Simulation summary

amorphous InGaO_x (In/Ga = 2/1), O atom (bonded to 2 In and 1 Ga at 1.86 to 2.06 Å), defect-free, melt-quenched sample 3 by HSE06 on r2SCAN geometries (remark: such values missed their lab check; a learned potential made the glass) → quadrupole coupling C_Q of ¹⁷O 5.13 MHz
amorphous GaZnO_x (Ga/Zn = 2/1), O atom (bonded to 2 Ga and 1 Zn; 2.94 Å from the defect) at an O vacancy holding two H (charge +2; as one H on metal and a hydroxyl; the missing O was bonded to 2 Ga and 1 Zn; nearest metals Ga at 1.8 Å, Ga at 1.9 Å, Zn at 3.2 Å, Ga at 3.4 Å and Ga at 3.5 Å) by HSE06 on r2SCAN geometries (remark: such values missed their lab check; a learned potential made the glass) → quadrupole coupling C_Q of ¹⁷O 5.62 MHz
amorphous multicomponent oxide with In, Ga and Zn cations in a mole ratio of 1:3:6, O atom (bonded to 1 Ga and 2 Zn; to 1 Ga and 3 Zn without the defect; 2.89 Å from the defect) at an O vacancy (charge +2; the missing O was bonded to 1 Ga and 3 Zn; nearest metals Zn at 2.2 Å, Ga at 2.3 Å, Zn at 2.5 Å, Zn at 2.6 Å and Ga at 3.1 Å) by LAK on r2SCAN geometries (remark: such values missed their lab check; a learned potential made the glass; includes a lasting rearrangement of the glass) → quadrupole coupling C_Q of ¹⁷O 3.64 MHz
amorphous multicomponent oxide with In, Ga and Zn cations in a mole ratio of 1:1:2, O atom (neighbours Zn at 1.92 Å (which has 3 O), Ga at 1.93 Å (4 O), Zn at 2.11 Å (5 O), In at 2.17 Å (6 O); 2.55 Å from the defect) at an O vacancy holding one H (charge -1; as H on metal; the missing O was bonded to 1 In, 1 Ga and 2 Zn; nearest metals In at 1.7 Å, Zn at 2.1 Å, Zn at 2.2 Å, Ga at 2.6 Å and Ga at 3.5 Å) by DFT-r2SCAN (remark: such values missed their lab check; a learned potential made the glass; metals trap two of the electrons, and in HSE06 such forms are almost never as stable as charge +1; the sign means little, as η is near 1) → quadrupole coupling C_Q of ¹⁷O -1.88 MHz, field-gradient asymmetry η 0.85
amorphous InZnO_x (In/Zn = 2/1), O atom (bonded to 3 In and 1 Zn; 3.87 Å from the defect) at an O vacancy holding one H (charge -1; as H on metal; the missing O was bonded to 4 In; nearest metals In at 2.0 Å, In at 2.2 Å, In at 2.3 Å, In at 2.6 Å and Zn at 3.5 Å) by LAK on r2SCAN geometries (remark: such values missed their lab check; a learned potential made the glass; it may ionize in a larger cell; metals trap two of the electrons, and in HSE06 such forms are almost never as stable as charge +1; the sign means little, as η is near 1) → quadrupole coupling C_Q of ¹⁷O -2.99 MHz
amorphous InZnO_x (In/Zn = 1/1), O atom (bonded to 2 In and 2 Zn; 2.72 Å from the defect) at an O vacancy (charge +2; the missing O was bonded to 4 In; nearest metals In at 2.3 Å, In at 2.5 Å, In at 2.7 Å, In at 2.8 Å and Zn at 3.1 Å) by DFT-r2SCAN (remark: such values missed their lab check; a learned potential made the glass; includes a lasting rearrangement of the glass) → quadrupole coupling C_Q of ¹⁷O 1.60 MHz, field-gradient asymmetry η 0.73
amorphous GaZnO_x (Ga/Zn = 1/1), O atom (neighbours Ga at 1.81 Å (which has 4 O), Zn at 1.91 Å (4 O), Zn at 1.96 Å (4 O); 2.28 Å from the defect) at an O vacancy (charge +2; the missing O was bonded to 2 Ga and 1 Zn; nearest metals Ga at 2.0 Å, Ga at 2.1 Å, Zn at 2.1 Å, Ga at 2.2 Å and Ga at 3.2 Å) by HSE06 on r2SCAN geometries (remark: such values missed their lab check; a learned potential made the glass; includes a lasting rearrangement of the glass; the sign means little, as η is near 1) → quadrupole coupling C_Q of ¹⁷O 5.02 MHz, field-gradient asymmetry η 0.90
amorphous GaZnO_x (Ga/Zn = 5/1), O atom (neighbours Ga at 1.87 Å (which has 4 O), Ga at 1.88 Å (4 O), Ga at 1.91 Å (3 O); 2.73 Å from the defect) at interstitial H (charge -1; as H on metal; nearest metals Ga at 1.6 Å, Zn at 2.2 Å, Zn at 2.8 Å, Ga at 2.9 Å and Ga at 3.0 Å) by DFT-r2SCAN (remark: such values missed their lab check; a learned potential made the glass; usually not the lowest form at this charge) → quadrupole coupling C_Q of ¹⁷O 6.09 MHz, field-gradient asymmetry η 0.34
amorphous multicomponent oxide with In, Ga and Zn cations in a mole ratio of 1:4:1, O atom (bonded to 1 Ga and 2 Zn; 3.26 Å from the defect) at interstitial H (charge -1; as H on metal; nearest metals Ga at 1.7 Å, Zn at 1.8 Å, Ga at 2.8 Å, Ga at 3.0 Å and Ga at 3.1 Å) by LAK on r2SCAN geometries (remark: such values missed their lab check; a learned potential made the glass; usually not the lowest form at this charge) → quadrupole coupling C_Q of ¹⁷O 4.30 MHz
a-InGaZnO4 obtained at a quenching rate of 270 K ps⁻¹, O atom (bonded to 2 Ga and 2 Zn; 2.66 Å from the defect) at an O vacancy with one H 3.5 Å away (charge -1; as H on metal; the missing O was bonded to 1 In and 3 Zn; the metals nearest to the vacant site are In at 1.6 Å, In at 1.8 Å, Zn at 2.0 Å, Zn at 3.6 Å and In at 3.9 Å) by LAK on r2SCAN geometries (remark: such values missed their lab check; a learned potential made the glass; metals trap two of the electrons, and in HSE06 such forms are almost never as stable as charge +1; includes a lasting rearrangement of the glass; the sign means little, as η is near 1) → quadrupole coupling C_Q of ¹⁷O -2.42 MHz
amorphous InGaO_x (In/Ga = 1/5), O atom (bonded to 3 Ga; 3.42 Å from the defect) at interstitial H (charge -1; as a hydroxyl; nearest metals In at 2.5 Å, Ga at 2.6 Å, Ga at 2.6 Å, In at 3.0 Å and Ga at 3.2 Å) by LAK on r2SCAN geometries (remark: such values missed their lab check; a learned potential made the glass; metals trap two of the electrons, and in HSE06 such forms are almost never as stable as charge +1) → quadrupole coupling C_Q of ¹⁷O 5.12 MHz
amorphous multicomponent oxide with In, Ga and Zn cations in a mole ratio of 3:1:1, O atom (bonded to 3 In and 1 Zn; 2.56 Å from the defect) at interstitial H (charge +1; as a hydroxyl; nearest metals Zn at 2.4 Å, Zn at 2.4 Å, In at 2.7 Å, In at 2.9 Å and Ga at 3.0 Å) by DFT-r2SCAN (remark: such values missed their lab check; a learned potential made the glass) → quadrupole coupling C_Q of ¹⁷O -1.64 MHz, field-gradient asymmetry η 0.81